Calculated properties

HSE06 predicts that the (010) surface of Ca3Ga2Ge4 [C2/m] (8.2 Å film) (remark: doubtful: it includes the strain energy of another functional's geometry) has a surface energy σ of 0.85 J/m². BEEF-vdW gives a neutral aluminum antisite on the arsenic site (AlAs) (next to 2 Al and 2 In) in In2AlAsSb2 [Pm, monoclinic] (24-atom cell, from the pure elements) (remark: doubtful: it includes the strain energy of another functional's geometry) a defect formation energy of 1.99 eV. rVV10 predicts that ScAgZnAl [F-43m] (remark: doubtful: it includes the strain energy of another functional's geometry) has a formation energy per atom of -0.31 eV atom⁻¹. PET-MAD-S 1.6 (machine-learned potential) predicts that Ga2AlAs3 [P31m, trigonal] has a formation energy per atom of -0.49 eV atom⁻¹. GGA-PBEsol predicts that Ti2Ru4PtAl3 [R3m, rhombohedral] has an elastic constant C33 of 379.5 GPa, an elastic constant C44 of 117.6 GPa, a VRH Poisson's ratio of 0.278, a polycrystalline longitudinal sound velocity of 6.412 km s⁻¹, a polycrystalline transverse sound velocity of 3.556 km s⁻¹ and a Debye characteristic temperature from elastic data of 493.0 K. BLYP+D3(BJ) gives Sb substituting for P in GaPO2S2 [P1] (1 in 6) (remark: doubtful: it includes the strain energy of another functional's geometry) a ΔE_sub of 2.94 eV. HSE06 predicts that Co2Pt3NiCu2 [P-1, triclinic] has an electronic density of states near the Fermi level (within about 0.4 eV) of 0.300 states/eV per atom, an electron spin polarization in an energy window around EF of -20.55 % and a highest spin magnetic moment among all atomic sites of 2.257 μB. BLYP predicts that Ag6Cu3AlIn2 [C2/m, monoclinic] has an electronic density of states near the Fermi level (within about 0.4 eV) of 0.300 states/eV per atom. PET-OMAD-S (machine-learned potential) predicts that a neutral Te vacancy (site 4 of 7) in Zn8STe7 [R3m] (48-atom cell, from the pure elements) (remark: doubtful: the cells may differ in a second way, such as a distortion that only some of them made, so their differences needn't come from the stated change) has a defect formation energy of 3.01 eV. GGA-PBEsol predicts that Zr substituting for Ca in CaCu4In [F-43m] (1 in 4) has an electronic density of states near the Fermi level (within about 0.4 eV) of 0.358 states/eV per atom. MGGAC predicts that the (11-20) face of Bi2SbTe [R-3m, rhombohedral] (13.8 Å film) (remark: doubtful) has an electronic density of states near the Fermi level (within about 0.2 eV) of 0.287 states/eV per atom. r2SCAN+D3(BJ)-ATM+SOC gives the (110) face of Mg2ZnS2Se [Cmc21, orthorhombic] (6.0 Å film) (remark: doubtful: it includes the strain energy of another functional's geometry) a surface energy σ of 0.63 J/m². r²SCAN predicts that substitutional gold on the zinc site (AuZn) in Cu7Zn [Fm-3m, cubic] (1 in 4) has an electronic density of states near the Fermi level (within about 0.4 eV) of 0.279 states/eV per atom. HSEsol predicts that substitutional carbon on the nitrogen site (CN) (site 4 of 4) in Ta4Nb3N7 [P-6m2, hexagonal] (3.57% C) (remark: doubtful) has a net μ_spin per cell of 0.000 μB and a highest spin magnetic moment among all atomic sites of 0.000 μB. TM gives a neutral palladium antisite on the hafnium site (PdHf) (next to 6 Hf, 4 Pd and 5 Si) in Hf3PdNiSi3 [Amm2, orthorhombic] (48-atom cell) an electronic density of states near the Fermi level (within about 0.4 eV) of 0.442 states/eV per atom. v2-sregTM gives substitutional platinum on the palladium site (PtPd) (next to 8 Mg, 1 Ni and 5 Pd) in Mg5Pd4Ni [P4/mmm, tetragonal] (1 in 16) an electronic density of states near the Fermi level (within about 0.4 eV) of 0.345 states/eV per atom. OFR2 predicts that LaRhSn2 [Cmcm, orthorhombic] has an electronic density of states near the Fermi level (within about 0.2 eV) of 0.482 states/eV per atom. r²SCAN predicts that the (110) face of Ca4Al2N [I41/amd, tetragonal] (6.8 Å film) has a mean distance to the closest neighbouring atom of 2.371 Å, a slab thickness between the outermost nuclei of 6.017 Å and a minimum atomic pair distance r_min of 2.208 Å. r2SCAN+rVV10 gives a neutral vacancy on the gold sublattice (VAu) (site 4 of 5) in Au5GaSn4 [P1, triclinic] (30-atom cell, from the pure elements) (remark: doubtful: it includes the strain energy of another functional's geometry) a defect formation energy of 0.67 eV. r2SCAN+rVV10 gives TiCoGe2 [P4/nmm, tetragonal] a V/N of 14.2 Å^3/atom. r2SCAN+rVV10 gives the neutral copper interstitial (Cu(i)) in NaSnGaF6 [P312, trigonal] (27-atom cell) a net μ_spin per cell of 1 μB and a highest spin magnetic moment among all atomic sites of 0.451 μB. GGA-PBEsol gives a neutral vacancy on the iridium sublattice (VIr) in CaIrNi [C2/m, monoclinic] (36-atom cell) an electronic density of states near the Fermi level (within about 0.4 eV) of 0.739 states/eV per atom. HSE06 predicts that RaAgSF [P4/nmm] has a calculated largest energy gap near the Fermi level of 2.253 eV and a calculated E_LUMO − E_HOMO of 2.253 eV. r2SCAN+rVV10+SOC gives a neutral tellurium antisite on the sulfur site (TeS) (site 2 of 2) in Mo3S3SeTe2 [Cm, monoclinic] (36-atom cell, from the pure elements) (remark: doubtful: it includes the strain energy of another functional's geometry) a defect formation energy of 1.45 eV. HSE06 predicts that Cd4AlGa3Bi4Te4 [R3m, rhombohedral] has a calculated energy band gap of 0.00 eV. r²SCAN gives Cu4ZnHgSn2Se6Te2 [Cm, monoclinic] a ρ of 6.110 g cm⁻³, a mean distance to the closest neighbouring atom of 2.478 Å, a unit-cell edge length a of 11.69 Å, a cell length b of 8.292 Å, a c of 8.340 Å and a conventional-cell β of 90.33 deg. GGA-PBEsol predicts that the (010) face of Cu3O2F2 [P21/c, monoclinic] (12.0 Å film) (remark: doubtful) has a vacuum work function of 5.65 eV. r²SCAN gives substitutional cadmium on the indium site (CdIn) (next to 4 As) in In5As3S3 [Pm, monoclinic] (1 in 15) a ΔE_sub of 1.08 eV. r²SCAN gives ScZn2 [P-62m, hexagonal] an electronic density of states near the Fermi level (within about 0.4 eV) of 0.483 states/eV per atom. rVV10 gives a neutral gallium antisite on the indium site (GaIn) in InGa3Se4 [Pmm2, orthorhombic] (32-atom cell, from the pure elements) a defect formation energy of -0.23 eV. AM05 predicts that the (100) face of SrMgZnGe2 [I-4m2, tetragonal] (4.4 Å film) has an electronic density of states near the Fermi level (within about 0.2 eV) of 0.258 states/eV per atom. r2SCAN+D3(BJ) gives La4SnPbO10 [P2/m] (remark: doubtful: it includes the strain energy of another functional's geometry) a formation energy per atom of -2.97 eV atom⁻¹.